With DFT-PBEsol, we obtain for neutral selenium on the tellurium site (SeTe) (site 1 of 2) in rhombohedral Ge7SeTe6 (No. 146) (periodic cell with 28 atoms) a computed largest energy gap near the Fermi level of 0.401 eV and a computed highest occupied to lowest unoccupied eigenvalue gap of 0.401 eV. Calculations on tetragonal ordered GaAs0.2Sb0.8 (No. 82) with DFT-PBEsol yield a lowest optical-branch frequency at the BZ center (negative for an imaginary mode) of 67.68 1/cm.